First-principles data

monoclinic Ti$_{2}$TaSe$_{6}$ (C2/m, #12) was studied in r2SCAN+rVV10, where its bulk modulus equals 38 GPa. Within r2SCAN meta-GGA, Y2Ir3Ge5 (Ibam) is found to have a bulk modulus of 153 GPa. rhombohedral BaTa$_{2}$O$_{3}$(AsO$_{4}$)$_{2}$ (R$\bar{3}$m, #166) was studied in r2SCAN meta-GGA, where its bulk modulus equals 83 GPa. orthorhombic SrZn$_{2}$O$_{3}$ (Immm, #71) was studied in r2SCAN meta-GGA, where its bulk modulus equals 134 GPa.